PBEsol+DMFT predicts that the (001) surface of ScPdGa (space group Pnma) (7.5 Å film) has a max. long-lived d moment (PM state) of 0.015 μ_B, a max. instantaneous d moment of 0.765 μ_B and a QP mass enhancement of 1.004.
PBEsol+DMFT predicts that the (100) facet of K2NaNbSe4 (space group I-42m, no. 121) (thickness t = 4.0 Å) has a max. long-lived d moment (PM state) of 0.041 μ_B and a max. instantaneous d moment of 1.661 μ_B.